{"compound": "AgCo₃IrAl₃ intermetallic", "space_group": "#99", "method": "EV93", "magnetic moment [μB per atom]": 0.62}
{"compound": "thallium chromium vanadium iodide TlCrVI₆", "space_group": "#149", "system": "(11-20)-oriented surface, 10.6-Å-thick slab", "method": "LDA", "magnetic moment [μB per atom]": 0.67}
{"compound": "IrGa2O6", "system": "(010) film, about 10 Å thick (on the ordered crystal's own axes), with S for the outermost O", "method": "PBEsol", "magnetic moment [μB per atom]": 0.02}
{"compound": "manganese chromium cobalt germanide MnCrCo₂Ge₂", "space_group": "#12", "method": "N12", "magnetic moment [μB per atom]": 0.90}
{"compound": "erbium copper germanide ErCuGe", "space_group": "#186", "method": "HSE06", "magnetic moment [μB per atom]": 1.01}
{"compound": "Ru₃Pt₂Ni intermetallic", "space_group": "#8", "system": "(010)-oriented surface, 6.8-Å-thick slab", "method": "HSE03", "magnetic moment [μB per atom]": 0.74}
{"compound": "calcium lanthanum telluride CaLa₂Te₃", "system": "thin (10-10)-oriented layer, roughly 12 Å in thickness, a {211} face of the cubic parent, outermost lanthanum substituted with cerium", "method": "PBEsol", "magnetic moment [μB per atom]": 0.24}
{"compound": "nickel zinc oxide Ni₄ZnO₅", "space_group": "#71", "system": "(001)-oriented surface, 14.6-Å-thick slab", "method": "PBEsol", "remark": "not the ground state; doubtful: the cells may be in different spin or electronic states, so their differences needn't come from the stated change", "magnetic moment [μB per atom]": 0.46}
{"compound": "strontium iridium copper oxide SrIrCuO₅", "space_group": "#15", "system": "(110)-oriented surface, 10.1-Å-thick slab", "method": "r2SCAN", "magnetic moment [μB per atom]": 0.12}
{"compound": "α-PbCl2-type MnF₂", "system": "(001)-oriented surface, 6.9-Å-thick slab", "method": "vdW-DF2", "remark": "not the ground state", "magnetic moment [μB per atom]": 1.67}
{"compound": "Ni2MnGa", "space_group": "I4/mmm", "method": "PBEsol", "magnetic moment [μB per atom]": 1.01, "expt.": "Ni2MnGa (Fm-3m): saturation moment per atom 1.05 μB"}
{"compound": "calcium iron silicide CaFe₂Si₂", "space_group": "#69", "method": "PBEsol+U+SOC", "magnetic moment [μB per atom]": 0.27}
{"compound": "CoPt₃Cu₂ intermetallic", "space_group": "#25", "system": "(110)-oriented surface, 4.3-Å-thick slab", "method": "PBEsol", "magnetic moment [μB per atom]": 0.46}
{"compound": "Mn6Co5Pt", "space_group": "Immm", "system": "(001) surface, 18.2 Å film", "method": "PBEsol", "magnetic moment [μB per atom]": 2.08}
{"compound": "chromium manganese selenide CrMnSe₄", "space_group": "#10", "system": "free-standing 2D crystal, 2-layer stack", "method": "optPBE-vdW", "magnetic moment [μB per atom]": 0.86}
{"compound": "Co3Pt2Al", "space_group": "P4/mmm", "system": "(101) surface, 10.4 Å film", "method": "BLYP", "magnetic moment [μB per atom]": 0.81}
{"compound": "ZrTiAg intermetallic", "system": "thin (100)-oriented layer, thickness of about 9 Å, with substitution of the outermost Ag by Cu", "method": "HSE06", "magnetic moment [μB per atom]": 0.27}
{"compound": "cobalt gold nitride Co₃AuN", "space_group": "#221", "method": "PBEsol", "magnetic moment [μB per atom]": 0.84}
{"compound": "hafnium zirconium molybdenum oxide HfZrMoO₆", "space_group": "#8", "method": "r2SCAN", "magnetic moment [μB per atom]": 0.22}
{"compound": "MnCo₅ intermetallic", "space_group": "#123", "system": "(110)-oriented surface, 5.2-Å-thick slab", "method": "r2SCAN", "magnetic moment [μB per atom]": 2.24}
{"compound": "HoCuPb intermetallic", "space_group": "#186", "system": "(11-20)-oriented surface, 4.6-Å-thick slab", "method": "PBEsol", "magnetic moment [μB per atom]": 1.20}
{"compound": "molybdenum manganese aluminum carbide Mo₃MnAl₂C₂", "space_group": "#156", "method": "HISS", "magnetic moment [μB per atom]": 0.33}
{"compound": "Mn₂FePtNi₄ intermetallic", "space_group": "#65", "method": "r2SCAN+rVV10", "magnetic moment [μB per atom]": 1.70}
{"compound": "Cr2Al3", "space_group": "P4132", "system": "(001) surface, 6.5 Å film", "method": "r2SCAN", "remark": "doubtful", "magnetic moment [μB per atom]": 0.03}